Al₂MgS₄ in R3̄m was studied in PET-OMat-S+D3(BJ) (machine-learned potential), where its C44 equals 15.20 GPa and its isotropic Poisson ratio (VRH) equals 0.269. In₃AgAs₂S₂ in P4̄m2 was studied in BEEF-vdW, where its C44 equals 22.67 GPa, its isotropic Poisson ratio (VRH) equals 0.325, its longitudinal acoustic velocity (polycrystalline average) equals 3.758 km/s, its polycrystalline transverse sound velocity equals 1.915 km/s and its elastic Debye temperature θD equals 210.2 K. Within SevenNet-l3i5 (machine-learned potential), MnMoNbV in P4₂/mmc is found to have a C44 of 40.85 GPa, an isotropic Poisson ratio (VRH) of 0.406, a longitudinal acoustic velocity (polycrystalline average) of 5.449 km/s, a polycrystalline transverse sound velocity of 2.164 km/s and an elastic Debye temperature θD of 298.1 K. Fe2GaSi in P4/mmm was studied in MACE-MPA-0 (machine-learned potential), where its C44 equals 121.2 GPa, its isotropic Poisson ratio (VRH) equals 0.282, its longitudinal acoustic velocity (polycrystalline average) equals 6.411 km/s, its polycrystalline transverse sound velocity equals 3.530 km/s and its elastic Debye temperature θD equals 523.9 K. Within MACE-MPA-0 (machine-learned potential), ZnHg₂MgTe₄ in I4̄ is found to have a C44 of 21.38 GPa, an isotropic Poisson ratio (VRH) of 0.319, a longitudinal acoustic velocity (polycrystalline average) of 3.076 km/s, a polycrystalline transverse sound velocity of 1.585 km/s and an elastic Debye temperature θD of 162.2 K. ScCr2AlO6 in R3 was studied in PBEsol, where its C44 equals 125.2 GPa, its highest spin magnetic moment among all atomic sites equals 2.801 Bohr magnetons, its MAE per atom (> 0 for easy axis) equals 0.000 meV per atom, its magnetocrystalline anisotropy energy density (positive for an easy axis) equals 0.007 MJ/m³, its orbital magnetic moment of the most magnetic element equals -0.029 Bohr magnetons and its isotropic Poisson ratio (VRH) equals 0.295. Within PET-OMAD-S+D3(BJ) (machine-learned potential), Sb₂S₂Se in R3m is found to have a C44 of 34.04 GPa and an isotropic Poisson ratio (VRH) of 0.296. Within PBEsol, PtCo₂Fe₉ in P4/mmm is found to have a C44 of 138.7 GPa, an isotropic Poisson ratio (VRH) of 0.304, a longitudinal acoustic velocity (polycrystalline average) of 5.905 km/s, a polycrystalline transverse sound velocity of 3.132 km/s and an elastic Debye temperature θD of 461.3 K. Ag₂B in P6₃/mmc was studied in MACE-MPA-0 (machine-learned potential), where its C44 equals 28.29 GPa, its isotropic Poisson ratio (VRH) equals 0.352, its longitudinal acoustic velocity (polycrystalline average) equals 3.557 km/s, its polycrystalline transverse sound velocity equals 1.699 km/s and its elastic Debye temperature θD equals 231.2 K. Within PET-MAD-S 1.6 (machine-learned potential), GaPt₆Ta in P4/mmm is found to have a C44 of 93.32 GPa, an isotropic Poisson ratio (VRH) of 0.310, a longitudinal acoustic velocity (polycrystalline average) of 4.017 km/s, a polycrystalline transverse sound velocity of 2.107 km/s and an elastic Debye temperature θD of 282.3 K. Within PBEsol, PbGeS₂ in P4/mmm is found to have a C44 of 23.74 GPa, an isotropic Poisson ratio (VRH) of 0.250, a longitudinal acoustic velocity (polycrystalline average) of 4.306 km/s, a polycrystalline transverse sound velocity of 2.487 km/s and an elastic Debye temperature θD of 290.2 K. TiSi₄C₅ in R3m was studied in MACE-MPA-0 (machine-learned potential), where its C44 equals 95.41 GPa, its isotropic Poisson ratio (VRH) equals 0.260, its longitudinal acoustic velocity (polycrystalline average) equals 10.38 km/s, its polycrystalline transverse sound velocity equals 5.913 km/s and its elastic Debye temperature θD equals 876.9 K. Rh₅PdCe₂B₂ in I4/mmm was studied in MACE-MPA-0 (machine-learned potential), where its C44 equals 36.39 GPa, its isotropic Poisson ratio (VRH) equals 0.367, its longitudinal acoustic velocity (polycrystalline average) equals 5.035 km/s, its polycrystalline transverse sound velocity equals 2.307 km/s and its elastic Debye temperature θD equals 312.3 K. Rh₄MnTi₅ in P4/mmm was studied in PET-OMat-S (machine-learned potential), where its C44 equals 57.37 GPa, its isotropic Poisson ratio (VRH) equals 0.364, its longitudinal acoustic velocity (polycrystalline average) equals 5.610 km/s, its polycrystalline transverse sound velocity equals 2.590 km/s and its elastic Debye temperature θD equals 355.5 K. NiCoMn₅ in R3m was studied in PET-OMat-S (machine-learned potential), where its C44 equals 76.86 GPa, its isotropic Poisson ratio (VRH) equals 0.174, its longitudinal acoustic velocity (polycrystalline average) equals 5.069 km/s, its polycrystalline transverse sound velocity equals 3.186 km/s and its elastic Debye temperature θD equals 471.4 K. Within MACE-MPA-0 (machine-learned potential), InGa₃As₃Bi in R3m is found to have a C44 of 11.57 GPa, an isotropic Poisson ratio (VRH) of 0.351, a longitudinal acoustic velocity (polycrystalline average) of 3.241 km/s, a polycrystalline transverse sound velocity of 1.552 km/s and an elastic Debye temperature θD of 172.9 K. Within PBEsol, Mn₆CN₂ in P3̄1m is found to have a C44 of 133.0 GPa, an isotropic Poisson ratio (VRH) of 0.308, a longitudinal acoustic velocity (polycrystalline average) of 7.352 km/s, a polycrystalline transverse sound velocity of 3.874 km/s and an elastic Debye temperature θD of 612.8 K. CdPb₆STe₆ in R3m was studied in PET-MAD-S 1.6 (machine-learned potential), where its C44 equals 27.54 GPa, its isotropic Poisson ratio (VRH) equals 0.308, its longitudinal acoustic velocity (polycrystalline average) equals 2.928 km/s, its polycrystalline transverse sound velocity equals 1.543 km/s and its elastic Debye temperature θD equals 160.5 K. Within PET-MAD-S 1.6 (machine-learned potential), Al₂Au₃La in P6/mmm is found to have a C44 of 52.75 GPa, an isotropic Poisson ratio (VRH) of 0.320, a longitudinal acoustic velocity (polycrystalline average) of 3.621 km/s, a polycrystalline transverse sound velocity of 1.862 km/s and an elastic Debye temperature θD of 228.8 K. Cu₆PtNi in P4/mmm was studied in EAM (force field), where its C44 equals 94.45 GPa, its isotropic Poisson ratio (VRH) equals 0.320, its longitudinal acoustic velocity (polycrystalline average) equals 4.515 km/s, its polycrystalline transverse sound velocity equals 2.322 km/s and its elastic Debye temperature θD equals 342.0 K. Within HSE06, RuSn2 in Fm-3m is found to have a C44 of 28.25 GPa, an isotropic Poisson ratio (VRH) of 0.389, a longitudinal acoustic velocity (polycrystalline average) of 4.269 km/s, a polycrystalline transverse sound velocity of 1.819 km/s and an elastic Debye temperature θD of 222.3 K. Within Stillinger-Weber (force field), HgCdSTe in R3m is found to have a C44 of 19.69 GPa, an isotropic Poisson ratio (VRH) of 0.322, a longitudinal acoustic velocity (polycrystalline average) of 3.417 km/s, a polycrystalline transverse sound velocity of 1.752 km/s and an elastic Debye temperature θD of 190.0 K. Within PET-OMat-S (machine-learned potential), Pt₆CrY in P4/mmm is found to have a C44 of 90.46 GPa, an isotropic Poisson ratio (VRH) of 0.319, a longitudinal acoustic velocity (polycrystalline average) of 4.035 km/s, a polycrystalline transverse sound velocity of 2.083 km/s and an elastic Debye temperature θD of 274.0 K. BiZnSrH in P3m1 was studied in PET-OMat-S (machine-learned potential), where its C44 equals 24.04 GPa, its isotropic Poisson ratio (VRH) equals 0.246, its longitudinal acoustic velocity (polycrystalline average) equals 3.272 km/s, its polycrystalline transverse sound velocity equals 1.899 km/s and its elastic Debye temperature θD equals 220.4 K. Within PET-OMat-S+D3(BJ) (machine-learned potential), PbCa₂I₆ in P3̄1m is found to have a C44 of 6.00 GPa and an isotropic Poisson ratio (VRH) of 0.276. CdMgLi₂P₂ in P4̄m2 was studied in MACE-MPA-0+D3(BJ) (machine-learned potential), where its C44 equals 39.67 GPa, its isotropic Poisson ratio (VRH) equals 0.260, its longitudinal acoustic velocity (polycrystalline average) equals 5.904 km/s, its polycrystalline transverse sound velocity equals 3.362 km/s and its elastic Debye temperature θD equals 427.4 K. Au₅Ge in R32 was studied in MACE-MPA-0 (machine-learned potential), where its C44 equals 7.77 GPa, its isotropic Poisson ratio (VRH) equals 0.473, its longitudinal acoustic velocity (polycrystalline average) equals 2.795 km/s, its polycrystalline transverse sound velocity equals 0.635 km/s and its elastic Debye temperature θD equals 82.12 K. MoWNbTa in F4̄3m was studied in PBEsol, where its C44 equals 70.23 GPa, its isotropic Poisson ratio (VRH) equals 0.346, its longitudinal acoustic velocity (polycrystalline average) equals 5.091 km/s, its polycrystalline transverse sound velocity equals 2.468 km/s and its elastic Debye temperature θD equals 324.9 K. Cr₃Nb₅ in P4/mmm was studied in PET-OMat-S (machine-learned potential), where its C44 equals 16.54 GPa, its isotropic Poisson ratio (VRH) equals 0.417, its longitudinal acoustic velocity (polycrystalline average) equals 5.368 km/s, its polycrystalline transverse sound velocity equals 2.029 km/s and its elastic Debye temperature θD equals 273.1 K. Within PET-OMat-S (machine-learned potential), Sr₄SbAsBr₂ in I4̄m2 is found to have a C44 of 12.51 GPa, an isotropic Poisson ratio (VRH) of 0.233, a longitudinal acoustic velocity (polycrystalline average) of 3.271 km/s, a polycrystalline transverse sound velocity of 1.929 km/s and an elastic Debye temperature θD of 193.6 K. Within MACE-MPA-0 (machine-learned potential), Fe₂AsBr in R3m (remark: not the ground state; doubtful: it relaxed to a cell whose proportions differ from the given one's by over 8%) is found to have a C44 of 17.95 GPa, an isotropic Poisson ratio (VRH) of 0.310, a longitudinal acoustic velocity (polycrystalline average) of 3.537 km/s, a polycrystalline transverse sound velocity of 1.856 km/s and an elastic Debye temperature θD of 232.1 K. Within PET-OMAD-S (machine-learned potential), GaNb₈ in I4/mmm is found to have a C44 of 33.46 GPa and an isotropic Poisson ratio (VRH) of 0.434.